Calculated properties

| Formula | Space group | Case | measured | Method | Remark | Result |
|---|---|---|---|---|---|---|
| rhombohedral arsenous iodide (AsI3) | R-3 | at 0.5 GPa | - | PBEsol+D3 | - | mh* (harmonic average over directions) 0.991 m_0 |
| cubic Ir3Fe | Pm-3m | - | - | DFT (LDA) | - | electronic density of states near the Fermi level (within about 0.2 eV) 1.071 states/eV per atom |
| tetragonal ZrHfGe2O8 | I-4m2 | keeping the HfZrSi2O8 lattice | - | DFT (PBEsol) | - | average nearest-neighbor distance 1.771 Å; average distance from the Ge site to its 4 nearest neighbors 1.710 Å |
| Al | Fm-3m | - | density 2.7 g/cm³ (cast), a = 4.05 Å (99.971% purity) | DFT (PBE) | - | ρ 2.721 g/cm³; average nearest-neighbor distance 2.856 Å; unit-cell edge length a 4.038 Å; average distance from the Al site to its 12 nearest neighbors 2.856 Å |
| orthorhombic Al5Ti3 | Pmmm | - | - | DFT (r2SCAN) | - | longest center-to-vertex distance in the Ti coordination polyhedron 2.935 Å |
| monoclinic Ge7C | C2/m | under biaxial strain of +2.25% in the (001) plane, other dimensions fixed | - | GFN1-xTB (tight binding) | - | electronic density of states near the Fermi level (within about 0.4 eV) 0.114 states/eV per atom; total energy per atom referenced to zero strain 11.55 meV/atom; average in-plane stress (σxx + σyy)/2 (tensile > 0) 3.638 GPa |
| tetragonal CuGaRbAs2 | P-4m2 | - | - | DFT (PBE) | - | V/N 27.6 Å³ per atom |
| MoSSe | P-3m1 | +1.5% uniaxial strain along [0001] | - | GFN1-xTB (tight binding) | doubtful: it relaxed to a cell whose proportions differ from the given one's by over 8% | total energy per atom referenced to zero strain 0.878 meV/atom; stress along the uniaxial loading direction (positive for tension) 0.937 GPa |
| orthorhombic GaInSc2N4 | Pmm2 | biaxially strained by +0.5% in the (001) plane | - | DFT (PBE) | - | electron effective mass 0.39 m_0 |
| hexagonal gallium mononitride (GaN) | P6_3/mmc | at 1.5 GPa | GaN (wurtzite, P63mc) at ambient pressure: band gap 3.39 eV (298 K) | GW (G₀W₀@PBE) | - | computed electronic band gap 2.03 eV |
| orthorhombic In2Sb2Se3Te3 | Imm2 | - | - | DFT (PBEsol) | - | V/N 27.4 Å³ per atom |
| monoclinic ScGa2BN4 | Cm | keeping the Ga2AlBN4 lattice | - | DFT (PBE) | - | computed electronic band gap 2.32 eV |